{"formula": "spinel cadmium indate", "sg": "Fd-3m, cubic", "case": "substitutional antimony on the indium site, 1-in-8 replacement", "xc": "HSE06 hybrid DFT", "calculated largest eigenvalue gap in the neighborhood of the Fermi level [eV]": 1.474, "calculated energy separation between the highest filled and lowest empty states [eV]": 0.828}
{"formula": "SrAgGe3 (100) surface", "sg": "I4mm, tetragonal", "case": "4.5 Å thin film", "xc": "r2SCAN meta-GGA", "remark": "doubtful", "vacuum work function [eV]": 4.2}